Calculated properties

| formula | space group | case | functional | remark | computed E_gap [eV] |
|---|---|---|---|---|---|
| Cs4MgAs2Cl12 | R-3m, rhombohedral | biaxially strained by +0.5% in the (10-10) plane | HSE06@PBE | - | 4.2 |
| sulvanite Cu3NbS4 | P-43m | - | PBE | - | 1.7 |
| SnC | P63mc | - | PBEsol | - | 1.0 |
| IrGa | Pm-3m | on the lattice of CoGa | PBEsol | - | 0.0 |
| SrMnBi2 | I-4m2, tetragonal | +2.25% uniaxial deformation along [110], cell otherwise fixed | B3LYP | doubtful: the step to a band edge, which was taken from another method's bands, may not hold here | 1.0 |
| rock-salt MgS | Fm-3m, cubic | - | HSE06 | - | 3.8 |
| SnSi2O6 | C222, orthorhombic | fixed GeSi2O6 cell | PBE | - | 3.3 |
| Cd3Mg3S5Te | P3m1, trigonal | +6.75% shear, axes [0001] and [1-100] | GLLB-SC | - | 1.0 |